Calculated properties

| Compound | Symmetry | Theory | Calculated widest gap near the Fermi level [eV] | Calculated gap between filled and empty levels [eV] |
|---|---|---|---|---|
| Al4P3As | P3m1 | HSE06 | 2.405 | 2.405 |